Calculated properties

| Crystal | Case | Functional | Remark | 0 K dissociation energy [eV] |
|---|---|---|---|---|
| gas-phase dissociation GeMe(NMe2)⁺ → GeMe + NMe2⁺ (rearranged) | - | ωB97M-V//ωB97X-D3(BJ) | not checked against measurements | 1.14 |
| gas-phase dissociation TeH(NEt2)⁻ (in loosely held pieces) → Te(NEt2)⁻ + H | - | ωB97M-V//ωB97X-D3(BJ) | not checked against measurements | 1.58 |
| the gas-phase dissociation Se(NHMe)(NEtMe)⁻ (in loosely held pieces) → Se(NEtMe) + NHMe⁻ | - | ωB97M-V//ωB97X-D3(BJ) | not checked against measurements; the ion is at best metastable | 1.47 |
| gas-phase dissociation MnCp(C2H4)(CO)2⁺ → MnCp(CO)2 + C2H4⁺ | - | ωB97M-V//ωB97X-D3(BJ) | not checked against measurements; the double hybrid and the other functionals disagree; a ground state's spin is unsure | 4.65 |
| gas-phase dissociation V(OH)(OEt)3⁺ → V(OH)(OEt)2⁺ + OEt | - | ωB97M-V//ωB97X-D3(BJ) | not checked against measurements; a structure keeps a stray imaginary mode | 3.15 |
| gas-phase dissociation Ti(vinyl)(NMe2)3⁺ (rearranged) → Ti(vinyl)(NMe2)2⁺ + NMe2 | - | ωB97M-V//ωB97X-D3(BJ) | not checked against measurements | 2.12 |
| gas-phase dissociation Cr(CO)5(NCMe)⁻ (in loosely held pieces) → Cr(CO)4(NCMe)⁻ (rearranged) + CO | NCMe: acetonitrile | ωB97M-V//ωB97X-D3(BJ) | not checked against measurements; the double hybrid and the other functionals disagree; the ion may have a lower form | 1.38 |
| the gas-phase dissociation GeMe3(NiPr2)⁺ → GeMe3⁺ + NiPr2 | - | ωB97M-V//ωB97X-D3(BJ) | not checked against measurements | 2.41 |
| gas-phase dissociation HfBr(NMe2)⁺ → HfBr + NMe2⁺ (rearranged) | - | ωB97M-V//ωB97X-D3(BJ) | not checked against measurements | 3.20 |
| gas-phase dissociation RhCp(vtms)(CO)⁻ → Rh(vtms)(CO)⁻ + Cp | vtms: vinyltrimethylsilane | ωB97M-V//ωB97X-D3(BJ) | not checked against measurements | 2.15 |
| gas-phase dissociation As(NH2)(OtBu)2⁺ → As(OtBu)2 + NH2⁺ | - | ωB97M-V//ωB97X-D3(BJ) | not checked against measurements | 6.05 |
| gas-phase dissociation Co(vtms)(CO)2(NO)⁻ → Co(CO)2(NO)⁻ + SiMe3(vinyl) | vtms: vinyltrimethylsilane | ωB97M-V//ωB97X-D3(BJ) | not checked against measurements; spin-contaminated | 0.56 |
| gas-phase dissociation dmap⁺ (rearranged) → (CH3)2NCH2CHCH3⁺ (rearranged) + O | parent molecule: 1-dimethylamino-2-propoxyl radical | ωB97M-V//ωB97X-D3(BJ) | not checked against measurements | 4.55 |
| gas-phase dissociation LaCl3(py)⁻ → LaCl2(py)⁻ + Cl | py: pyridine | ωB97M-V//ωB97X-D3(BJ) | not checked against measurements | 4.60 |
| gas-phase dissociation GaCl2(hmds)⁺ → GaCl2⁺ + hmds | hmds: bis(trimethylsilyl)amido | ωB97M-V//ωB97X-D3(BJ) | not checked against measurements | 3.63 |
| gas-phase dissociation Fe(CO)4(NMe3)⁺ → Fe(CO)3(NMe3)⁺ + CO | - | ωB97M-V//ωB97X-D3(BJ) | not checked against measurements; far from the other functionals; the double hybrid and the other functionals disagree; a ground state's spin is unsure | 0.57 |
| the gas-phase dissociation IrCp(vtms)(CO)⁻ → Ir(vtms)(CO) + Cp⁻ | vtms: vinyltrimethylsilane | ωB97M-V//ωB97X-D3(BJ) | not checked against measurements; the ion is at best metastable; a dipole-bound anion wouldn't show in this basis | 2.14 |
| gas-phase dissociation ZrCp(NMe2)3⁺ → ZrCp(NMe2)2 + NMe2⁺ (rearranged) | - | ωB97M-V//ωB97X-D3(BJ) | not checked against measurements | 2.63 |
| gas-phase dissociation Fe(C2Me2)(CO)4⁺ → Fe(C2Me2)(CO)3⁺ + CO | C2Me2: 2-butyne | ωB97M-V//ωB97X-D3(BJ) | not checked against measurements; far from the other functionals; the double hybrid and the other functionals disagree; a ground state's spin is unsure | 0.57 |
| gas-phase dissociation V(OH)(OEt)3⁻ → V(OH)(OEt)2⁻ + OEt | - | ωB97M-V//ωB97X-D3(BJ) | not checked against measurements; a structure keeps a stray imaginary mode | 3.98 |
| gas-phase dissociation MoO2Cl2(thf)⁻ (in loosely held pieces) → MoO2Cl(thf) + Cl⁻ | thf: tetrahydrofuran | ωB97M-V//ωB97X-D3(BJ) | not checked against measurements | 2.21 |
| the gas-phase dissociation Mn(EtCp)(OH)⁻ → Mn(OH) + EtCp⁻ | - | ωB97M-V//ωB97X-D3(BJ) | not checked against measurements; spin-contaminated | 2.01 |
| gas-phase dissociation PtCpMe3⁺ → PtCpMe2⁺ + CH3 | - | ωB97M-V//ωB97X-D3(BJ) | not checked against measurements | 1.48 |
| gas-phase dissociation SnH3(hmds)⁻ → SnH2(hmds) + H⁻ | hmds: bis(trimethylsilyl)amido | ωB97M-V//ωB97X-D3(BJ) | not checked against measurements | 2.48 |
| gas-phase dissociation CrO2H(NMe2)⁻ → CrO2H + NMe2⁻ | - | ωB97M-V//ωB97X-D3(BJ) | not checked against measurements; unsure, as CCSD(T) disagrees; the double hybrid and the other functionals disagree | 4.84 |
| gas-phase dissociation S(OiPr)2⁺ → S(OiPr) + OiPr⁺ (rearranged) | - | ωB97M-V//ωB97X-D3(BJ) | not checked against measurements | 0.70 |